First-principles data

According to r2SCAN meta-GGA, CePt intermetallic in Cmcm has a mass density of 11.5 g/cm^3.
At the r2SCAN meta-GGA level, Y4HfIn5 intermetallic in P4/mmm (remark: elastically unstable) shows a mass density of 7.22 g/cm^3.
At the r2SCAN meta-GGA level, ScPd4 intermetallic in Imma shows a mass density of 9.89 g/cm^3.
According to r2SCAN+rVV10, In4SeS3 in Pmn21 (remark: elastically unstable) has a mass density of 4.36 g/cm^3.
At the r2SCAN meta-GGA level, the copper ruthenium oxide CuRu3O12 in R3c shows a mass density of 3.19 g/cm^3.
According to r2SCAN meta-GGA, the barium calcium niobium oxide Ba5Ca2Nb3O15 in I4/m has a mass density of 5.67 g/cm^3.
According to r2SCAN meta-GGA, Ce2CoIn8 intermetallic in P4/mmm has a mass density of 7.87 g/cm^3.
At the r2SCAN meta-GGA level, UGeSe in I4/mmm shows a mass density of 9.54 g/cm^3. In experiments on UGeSe (tetragonal, P4/nmm), the density is 9.86 g/cm³ (calculated from X-ray lattice parameters).
At the r2SCAN meta-GGA level, MgTiPt4Zn2 intermetallic in P4/mmm (remark: elastically unstable) shows a mass density of 13.8 g/cm^3.
At the r2SCAN meta-GGA level, Y5Co2Ag intermetallic in I4/mcm shows a mass density of 5.79 g/cm^3.
According to r2SCAN meta-GGA, YRh2Bi intermetallic in P4/mmm has a mass density of 10.8 g/cm^3.
According to r2SCAN meta-GGA, LiV3O8 (lithium trivanadate) in P21/m has a mass density of 3.55 g/cm^3.
At the r2SCAN meta-GGA level, La2CuAu3Zn4 in P-4m2 shows a mass density of 9.85 g/cm^3.
According to r2SCAN meta-GGA, the strontium zirconium titanium oxide Sr2ZrTiO6 in I4/m has a mass density of 5.28 g/cm^3.
According to r2SCAN meta-GGA, CoPt2 intermetallic in Immm has a mass density of 17.6 g/cm^3.
According to r2SCAN meta-GGA, the thallium plutonium fluoride Tl2PuF6 in P42/mnm has a mass density of 6.23 g/cm^3.
According to r2SCAN+U, V4O3F9 in C2 has a mass density of 3.53 g/cm^3.
According to r2SCAN meta-GGA, La5Ni2Bi intermetallic in I4/mcm (remark: elastically unstable) has a mass density of 7.31 g/cm^3.
According to r2SCAN meta-GGA, the samarium ruthenium germanide Sm2Ru3Ge5 in Ibam has a mass density of 8.99 g/cm^3.
At the r2SCAN meta-GGA level, the lanthanum zinc zirconium oxide La2ZnZrO6 in R-3 shows a mass density of 6.62 g/cm^3.
At the r2SCAN+rVV10 level, AgP3S6 in P2/c shows a mass density of 3.02 g/cm^3.
At the r2SCAN meta-GGA level, La2Zr2O7 (lanthanum zirconate) in Cmc21 shows a mass density of 5.83 g/cm^3. Experimentally, La2Zr2O7 (Fd-3m) has a density of 5940 kg/m³.
According to r2SCAN meta-GGA, Ta2TeO8 in C2/m has a mass density of 6.38 g/cm^3.
At the r2SCAN meta-GGA level, Mg4AuBi intermetallic in Pmc21 shows a mass density of 6.19 g/cm^3.